Calculated properties

formula, space group, case, theory, remark, result
V2CS, P63/mmc, -, HSE06, -, bulk modulus 215 GPa
Li₄H₁₆PN₃C₄O₁₂, "P1, triclinic", -, optPBE-vdW, doubtful: it includes the strain energy of another functional's geometry, energy of formation -0.77 eV per atom
Rb2Ag2HfS4, C222, -, TPSSh, -, theoretical band gap 2.64 eV
RuAg, Pm-3m, -, r2SCAN-L, -, volume 15.6 Å³ per atom
Ba₄Ga₆O₁₂S, "I4̄3m, cubic", keeping the Sr₄Ga₆O₁₂S lattice, DD-r2SCANH, -, theoretical band gap 4.96 eV
Ir₂Ni₂GeSi, "P4mm, tetragonal", -, MACE-MPA-0 (machine-learned potential), -, elastic constant C44 32.57 GPa; Poisson's ratio (Hill average) 0.395; longitudinal speed of sound in a polycrystal 4.716 km/s; transverse speed of sound in a polycrystal 1.965 km/s; elastic Debye temperature 282.8 K
WMoS₄, "Cmm2, orthorhombic", -, rev-vdW-DF2, -, energy of formation -1.00 eV per atom
MoPd₂, "Immm, orthorhombic", -, SevenNet-0 (machine-learned potential), -, volume 15.2 Å³ per atom